| Crystal | Case | Functional | Remark | Result |
|---|---|---|---|---|
| OH-covered Cu2O(100) (5.6 bridging OH per nm²), a model for native Cu oxide | reaction O-H* + RuCpEt(CO)2 → O-RuEt(CO)2* + CpH (RuCpEt(CO)2 = dicarbonyl(cyclopentadienyl)(ethyl)ruthenium), 1.43 nm² of surface per supercell | r2SCAN+rVV10 | not checked against measurements | reaction energy (from the separated reactants to the adsorbed products) 0.28 eV; reaction energy (from the separated reactants to the separated products) 0.81 eV; reaction energy (from the separated reactants to the separated products, with the surface annealed) 0.37 eV; desorption energy of the gaseous product 0.53 eV |
| an O vacancy with added H near the interface of amorphous SiO2 on amorphous InGaZnO4 (model 2) | 1.8 Å into the amorphous SiO2 from interface 2 | HISS | one site in one model; the passivant doesn't stay bonded at the defect; its depth differs with its charge; not checked against measurements | binding energy (positive if bound) relative to a free H atom (Fermi level at the VBM of amorphous InGaZnO4) 5.31 eV; binding energy (positive if bound) relative to a free H atom (Fermi level at mid-gap of amorphous InGaZnO4) 3.53 eV |